Within DFT (r2SCAN), an O atom (bonded to 1 In and 3 Ga; 2.65 Å from the defect) at an O vacancy holding one H (charge -1; as H on metal; the missing O was bonded to 3 In and 1 Ga; nearest metals Ga at 1.9 Å, In at 2.4 Å, In at 2.6 Å, In at 2.7 Å and In at 3.1 Å) in indium gallium oxide (amorphous, 1 In per 1 Ga) (remark: not checked against measurements; a learned potential made the glass; it may ionize in a larger cell; metals trap two of the electrons, and in HSE06 such forms are almost never as stable as charge +1; includes a lasting rearrangement of the glass; without the cell's charged background, about 0.2 eV higher per unit of positive charge; with the core hole its sign may differ) is found to have an initial-state O 1s binding-energy shift (relative to its element's mean in the defect-free film) of 0.47 eV and an initial-state O 1s binding-energy shift (relative to the same atom without the defect) of 0.04 eV.
Within DFT (r2SCAN), an O atom (bonded to 3 In; 3.50 Å from the defect) at interstitial H (charge -1; as H on metal; nearest metals In at 1.8 Å, In at 1.9 Å, In at 2.7 Å, In at 3.0 Å and Zn at 3.2 Å) in amorphous In-Ga-Zn oxide (In:Ga:Zn = 3:2:1) (remark: not checked against measurements; a learned potential made the glass; usually not the lowest form at this charge; without the cell's charged background, about 0.2 eV higher per unit of positive charge; with the core hole its sign may differ) is found to have an initial-state O 1s binding-energy shift (relative to its element's mean in the defect-free film) of -0.33 eV and an initial-state O 1s binding-energy shift (relative to the same atom without the defect) of -0.05 eV.
Within DFT (r2SCAN), an O atom (bonded to 1 In and 2 Zn; to 2 In and 2 Zn without the defect; 2.91 Å from the defect) at an O vacancy (charge +2; the missing O was bonded to 3 In; nearest metals In at 2.0 Å, In at 2.3 Å, Zn at 3.3 Å, In at 3.3 Å and In at 3.6 Å) in amorphous In-Zn oxide (In:Zn = 2:1) (remark: not checked against measurements; a learned potential made the glass; the structure isn't a minimum in HSE06; includes a lasting rearrangement of the glass; without the cell's charged background, about 0.2 eV higher per unit of positive charge; with the core hole its sign may differ) is found to have an initial-state O 1s binding-energy shift (relative to its element's mean in the defect-free film) of -0.12 eV and an initial-state O 1s binding-energy shift (relative to the same atom without the defect) of -0.24 eV.
An O atom (bonded to 3 Ga; 2.80 Å from the defect) at an O vacancy holding one H (charge -1; as H on metal; the missing O was bonded to 1 In and 2 Ga; nearest metals Ga at 1.4 Å, Ga at 1.6 Å, In at 2.4 Å, Ga at 2.9 Å and Ga at 3.4 Å) in indium gallium oxide (amorphous, 1 In per 5 Ga) was studied in DFT (r2SCAN) (remark: not checked against measurements; a learned potential made the glass; metals trap two of the electrons, and in HSE06 such forms are almost never as stable as charge +1; without the cell's charged background, about 0.2 eV higher per unit of positive charge; with the core hole its sign may differ), where its initial-state O 1s binding-energy shift (relative to its element's mean in the defect-free film) equals 0.57 eV and its initial-state O 1s binding-energy shift (relative to the same atom without the defect) equals -0.10 eV.